| Crystal | Symmetry | System | expt. | Method | Remark | Result |
|---|---|---|---|---|---|---|
| InAl3O6 | R3, rhombohedral | neutral V_Al center (site 1 of 3), supercell of 40 atoms | - | PBE | - | mean outward relaxation of the nearest neighbours around the defect 0.222 Å; max. displacement of host atoms 0.440 Å |
| GeSi2 | C2/m, monoclinic | B_Si center (site 3 of 4), 1 out of 16 | - | PBEsol | - | computed maximum gap around the Fermi energy 0.276 eV; computed highest occupied to lowest unoccupied eigenvalue gap 0.000 eV |
| PbGeCSi | P3m1, trigonal | - | - | optB88-vdW | - | near-Fermi-level density of states (DOS, window half-width ≈ 0.2 eV) 0.121 states/eV per atom |
| Ge2SeS | Pmc21, orthorhombic | - | - | rev-vdW-DF2 | - | average distance between S and its 3 nearest neighbours 2.473 Å |
| cubic diamond (C) | - | (111) surface plane, 14.4 Å thick hydrogen-passivated film | - | PBEsol | - | CBM depth below vacuum 0.8 eV |
| YTaO4 | P21 | (001) surface, 10.8 Å film | - | PBE | - | surface energy γ 1.7 J/m^2 |
| RuIr6 | C2/m | (100) surface, 4.2 Å film | - | PBE | doubtful: it includes the strain energy of another functional's geometry | surface energy γ 3.2 J/m^2 |
| CsCl-type FeAl | - | (110) surface plane, 6.2 Å thick film | - | CHGNet 0.3.0 (machine-learned potential) | - | surface energy γ 1.3 J/m^2 |
| TaWGeSi3 | Amm2, orthorhombic | (010) surface plane, 9.2 Å thick film | - | PBEsol | - | near-Fermi-level density of states (DOS, window half-width ≈ 0.2 eV) 0.553 states/eV per atom |
| Sn2GeSiO8 | C2 | neutral Si-on-Sn antisite, 24-atom cell, from the pure elements | - | PBE+D3(BJ) | doubtful: it includes the strain energy of another functional's geometry | energy of formation -3.7 eV |
| Bi2Te2Se | R3m, rhombohedral | sheet, thickness 1 layer | Bi2Te2Se (R-3m): band gap = 0.3 eV (n-type) | HSE06@PBE | - | computed Eg (direct) 1.894 eV |
| Sr4SSe3 | R-3m, rhombohedral | Cl_S center, 1 out of 4 | - | PBEsol | - | lattice parameter along the a axis 4.343 Å; c lattice constant 42.46 Å; average bond length at the dopant site (6 nearest neighbors) 3.114 Å; relative variation of the volume per atom -0.361 % |